| Crystal | Space group | System | Method | Remark | Result |
|---|---|---|---|---|---|
| Ba2CaOsO6 | I4/m | - | r2SCAN | not the ground state | density of electronic states g(E) within roughly 0.2 eV on either side of the Fermi level 0.452 states/eV per atom; spin polarisation of the electronic states near the Fermi level 99.98 %; maximum atom-resolved spin moment 1.405 μ_B |
| Ag4CuIn5 | #156 | - | r2SCAN | - | density of electronic states g(E) within roughly 0.2 eV on either side of the Fermi level 0.331 states/eV per atom |
| ClN | #225 | - | rev-vdW-DF2 | - | density of electronic states g(E) within roughly 0.2 eV on either side of the Fermi level 0.562 states/eV per atom; ⟨vF⟩ 11.37 10⁵ m/s; structural energy difference relative to the P-1 form 2249 meV/atom |
| Al3Au5 | #65 | - | HSE12s+SOC | - | density of electronic states g(E) within roughly 0.2 eV on either side of the Fermi level 0.176 states/eV per atom |
| CrCo7 | P4/mmm | - | TASK | - | density of electronic states g(E) within roughly 0.2 eV on either side of the Fermi level 0.976 states/eV per atom; spin polarisation of the electronic states near the Fermi level -19.45 %; maximum atom-resolved spin moment 2.572 μ_B |
| Ga2STi4 | #12 | - | PBEsol | - | density of electronic states g(E) within roughly 0.2 eV on either side of the Fermi level 0.775 states/eV per atom |
| Ti2FeCu | P4/mmm | - | HSE06 | - | density of electronic states g(E) within roughly 0.2 eV on either side of the Fermi level 0.646 states/eV per atom; ⟨vF⟩ 3.000 10⁵ m/s; shear modulus (VRH average) 78.97 GPa; VRH-averaged elastic modulus E 205.4 GPa; elastic stiffness coefficient c11 293.0 GPa; elastic stiffness coefficient c12 93.16 GPa |
| CHfNbZn | #10 | at the lattice parameters of MgHfNbC | r²SCAN+SOC | - | density of electronic states g(E) within roughly 0.2 eV on either side of the Fermi level 0.529 states/eV per atom |
| TiSe | Pnma | +1.6% uniaxial strain along [001], other dimensions held | TM | - | density of electronic states g(E) within roughly 0.2 eV on either side of the Fermi level 0.569 states/eV per atom |
| Ce2GeIr | #11 | - | r2SCAN | - | density of electronic states g(E) within roughly 0.2 eV on either side of the Fermi level 1.522 states/eV per atom; spin polarisation of the electronic states near the Fermi level 58.95 %; maximum atom-resolved spin moment 0.670 μ_B |
| Al4CuGe2Lu | #166 | - | N12 | - | density of electronic states g(E) within roughly 0.2 eV on either side of the Fermi level 0.169 states/eV per atom |
| ordered Si2Se2.5S0.5 | #12 | - | HSE06 | - | density of electronic states g(E) within roughly 0.2 eV on either side of the Fermi level 0.187 states/eV per atom |